PBEsol ΔSCF on r2SCAN+rVV10 geometries gives a surface Al atom (bonded to F and 4 O, and to As of the adsorbate; 1.8 Å below the adsorbate-free surface's top heavy atom) beside intact adsorbed AsH3 on amorphous Al2O3 bearing 7.2 fluorine atoms per square nanometer (coverage 0.90 per nm²) (remark: its lab check passed, but had no case like this; one small patch, and a learned potential made the glass; the surface is metastable, as it has a lower form; its calibration, in a metal, may not carry over) an Al 2p3/2 BE (vs. E_vac of the adsorbate-free surface, one-point calibration to experiment) of 81.41 eV.